Simulation summary

When In7GaTe3Se5 (space group P3m1) is calculated with HSE06+D3(BJ), the computed widest gap in the density of states around EF is 0.675 eV and the computed gap between the highest occupied and lowest unoccupied levels is 0.675 eV.